[r2SCAN] amorphous ternary oxide containing indium and zinc in a mole ratio of 1 to 3, Zn atom (bonded to 4 O; 3.08 Å from the defect) at an O vacancy holding two H (charge +2; as one H on metal and a hydroxyl; the missing O was bonded to 3 In and 1 Zn; nearest metals Zn at 2.1 Å, In at 2.1 Å, In at 2.2 Å, In at 2.7 Å and Zn at 2.8 Å) (remark: such values missed their lab check; a learned potential made the glass): ⁶⁷Zn NMR quadrupolar coupling parameter C_Q = 30.9 MHz, η (EFG) = 0.28
[HSE06 on r2SCAN geometries] glassy InGaZnO4, Zn atom (bonded to 4 O; 2.76 Å from the defect) at interstitial H (charge -1; as a hydroxyl; nearest metals Zn at 2.4 Å, In at 2.6 Å, In at 2.6 Å, Zn at 2.8 Å and In at 3.2 Å) (remark: such values missed their lab check; a learned potential made the glass; it may ionize in a larger cell; metals trap two of the electrons, and in HSE06 such forms are almost never as stable as charge +1; includes a lasting rearrangement of the glass): ⁶⁷Zn NMR quadrupolar coupling parameter C_Q = 31.2 MHz
[r2SCAN] amorphous indium gallium zinc oxide with an atomic ratio of In:Ga:Zn = 1:1:4, Zn atom (bonded to 6 O; 3.35 Å from the defect) at an O vacancy holding one H (charge +1; as H on metal; the missing O was bonded to 1 In and 3 Zn; nearest metals Zn at 1.9 Å, Zn at 1.9 Å, Zn at 1.9 Å, In at 2.4 Å and Zn at 3.4 Å) (remark: such values missed their lab check; a learned potential made the glass): ⁶⁷Zn NMR quadrupolar coupling parameter C_Q = 14.9 MHz, η (EFG) = 0.73
[HSE06 on r2SCAN geometries] amorphous ternary oxide containing gallium and zinc in a mole ratio of 1 to 5, Zn atom (bonded to 5 O; to 4 O without the defect; 3.96 Å from the defect) at an O vacancy holding two H (charge 0; as two H on metals; the missing O was bonded to 2 Ga and 1 Zn; nearest metals Ga at 1.7 Å, Zn at 1.9 Å, Ga at 2.9 Å, Zn at 3.4 Å and Zn at 3.6 Å) (remark: such values missed their lab check; a learned potential made the glass; includes a lasting rearrangement of the glass): ⁶⁷Zn NMR quadrupolar coupling parameter C_Q = 13.3 MHz
[HSE06 on r2SCAN geometries] amorphous indium gallium zinc oxide with an atomic ratio of In:Ga:Zn = 1:3:6, Zn atom (bonded to 4 O at 1.86 to 2.46 Å), defect-free, quenched sample 4 (remark: such values missed their lab check; a learned potential made the glass): ⁶⁷Zn NMR quadrupolar coupling parameter C_Q = -40.6 MHz